Task: estimate the r2SCAN+U result for Cd2MnPuO6 (R-3, rhombohedral).
Answer: average electron effective mass 2.00 m₀

Q: What does r²SCAN give for Zn2PdF8 (C2/m, monoclinic)?
A: The average electron effective mass is 3.90 m₀.

Task: estimate the r²SCAN result for Sr2Cu(PO4)2 (C2/m, monoclinic).
Answer: average electron effective mass 12.00 m₀

Task: estimate the r²SCAN result for BeAl2SiN4 (I-42m).
Answer: average electron effective mass 0.38 m₀